According to SCAN+rVV10, AuCu6In [P-6m2] has an electronic DOS in a window of about ±0.4 eV centered on the Fermi energy of 0.264 states/eV per atom. According to r2SCAN+rVV10, a 2D slab of Al₂Ni₂Se₅ [P-3m1] (2 layers) (remark: not the ground state; doubtful) has an average nearest-neighbor distance of 2.395 Å, a vertical distance between the top and bottom atoms of 27.51 Å and an average interlayer distance d of 15.45 Å. At the BLYP level, a film with its surfaces parallel to the (001) planes of Bi₄Sc₅Se (about 15 Å thick (on the ordered crystal's own axes)) shows an electronic DOS in a window of about ±0.2 eV centered on the Fermi energy of 0.314 states/eV per atom. At the DFT (PBEsol) level, the (100) BiO₃V surface [Pnma] (8.4 Å film) shows an electronic DOS in a window of about ±0.2 eV centered on the Fermi energy of 0.505 states/eV per atom, a spin polarisation of the electronic states near the Fermi level of 74.17 % and a max. atomic spin moment ms of 1.495 μB. According to DFT (PBEsol), Ce at the Ti position in Cu3Au-type Pt₃Ti (1 in 8) has an energy of substitution of 0.45 eV. At the SG4 level, a neutral missing Pd atom in Cu₆PdRh [P4/mmm] (32-atom cell) shows an electronic DOS in a window of about ±0.4 eV centered on the Fermi energy of 0.713 states/eV per atom. According to PET-OMat-S (machine-learned potential), a neutral missing Co atom in Co₂HfP₂ [P-3m1] (30-atom cell, from the pure elements) has a formation energy E_f of 1.41 eV. At the DFT (PBEsol) level, Al₄EuRhSi₂ [P4/mmm] shows an electronic DOS in a window of about ±0.4 eV centered on the Fermi energy of 0.539 states/eV per atom, a spin polarisation of the electronic states near the Fermi level of 52.73 % and a max. atomic spin moment ms of 6.736 μB. At the HISS level, Mn at the Cr position in Ag₂Cr₂S₆Sb [C2/m] (1 in 6) shows a calculated largest Eg near the Fermi energy of 0.269 eV, a calculated occupied-unoccupied gap of 0.269 eV, a total spin moment ms of the cell of 16 μB and a max. atomic spin moment ms of 4.000 μB. According to HISS, the (010) GeMg₂O₄ surface [Pbam] (13.5 Å film) has an E_vac − E_VBM of 8.30 eV. According to HSE06 hybrid DFT, Te at the B position (site 1 of 2) in AlAs₅B₂Ga₂ [Cm] (1 in 12) has a calculated largest Eg near the Fermi energy of 0.466 eV and a calculated occupied-unoccupied gap of 0.000 eV. At the DFT-LDA level, Cd substituting for Ag in Y3Ag3SnSe8 [R-3m] (1 in 6) (remark: doubtful: it includes the strain energy of another functional's geometry) shows an energy of substitution of -0.99 eV. At the DFT (PBEsol) level, Ge₂MoSi₂W [P4/mmm] shows a frequency of the lowest Γ-point optical mode (negative values denote imaginary frequencies) of 135.8 1/cm. At the r2SCAN meta-GGA level, the (11-20) surface of TaCrB4 [P6/mmm] (9.2 Å film) shows an electronic DOS in a window of about ±0.2 eV centered on the Fermi energy of 0.300 states/eV per atom, a spin polarisation of the electronic states near the Fermi level of 56.59 % and a max. atomic spin moment ms of 2.174 μB. According to MS-PBEl, AlCTi₂ MAX phase has an electronic DOS in a window of about ±0.4 eV centered on the Fermi energy of 0.372 states/eV per atom. At the r2SCAN meta-GGA level, Si at the Sn position in stannite-type CdCu₂Se₄Sn (20% Si) shows an a of 5.825 Å, a lattice parameter c of 11.37 Å, a mean dopant–neighbour distance over the 4 closest atoms of 2.323 Å and a volumetric strain based on volume per atom of -1.816 %.